Simulation summary

At the r²SCAN+rVV10 level, AlEt3 adsorbed on bare MgO(100) (intact molecule, surface coverage 0.71 nm^-2) shows a minimum Al-O distance between adsorbate Al and surface O of 1.87 Å and a maximum change in Al–C bond length upon adsorption of 0.064 Å.